Calculated properties

| compound | symmetry | functional | remark | alloy formation enthalpy from the R-3m parent compounds BiAsSe2Te and BiAsSe2S [meV atom⁻¹] |
|---|---|---|---|---|
| Bi4As4Se8TeS3 | Pm | SCAN0 | doubtful: it includes the strain energy of another functional's geometry | 0.861 |
| ordered BiAsSe2Te0.5S0.5 | No. 10 | HSE06+D3(BJ) | doubtful: it includes the strain energy of another functional's geometry | 7.926 |